hexagonal Au1 Hf4 N2 Zn1 [P6̄m2] / BEEF-vdW / DOS within ~0.2 eV of EF: 0.477 states/eV per atom
tetragonal Cu2 Lu1 O4 [I4₁/a] / PBEsol+DMFT (remark: doubtful: the cells may differ in a second way, such as a distortion that only some of them made, so their differences needn't come from the stated change) / maximum dynamically screened moment of a d shell in the paramagnetic state: 0.321 μB